First-principles data

Formula & System & Functional & Remark & Result \\
\hline
O vacancy near the interface of amorphous Al₂O₃ on one-layer WSe₂ & interface 1, depth 4.8 Å into a-Al₂O₃, 3 aluminum neighbors & HISS & one site in one model; includes a wider rearrangement of the stack; a lower structure may be missing; the same calculation in HSE06 missed its lab check & defect level (+2/0) above the valence band edge of monolayer WSe₂ 1.32 eV \\
O vacancy near the interface of amorphous HfO₂ on one-layer WSe₂ & interface 1, depth 6.3 Å into a-HfO₂, 3 hafnium neighbors & TASK & one site in one model; one charge is only metastable; the same calculation in HSE06 missed its lab check & defect level (+1/0) above the valence band edge of monolayer WSe₂ 2.26 eV \\
interstitial hydrogen near the interface of hexagonal BN on single-layer WSe₂ & 3.3 Å into the h-BN from interface 2, bonded to 1 N at charge +1, bonded to 2 B at charge -1 & r2SCAN+rVV10 & one site in one model; a metastable level in HSE06; includes a wider rearrangement of the stack; not converged with the cell's size; the same calculation in HSE06 missed its lab check & defect level (0/-1) above the valence band edge of monolayer WSe₂ 0.50 eV \\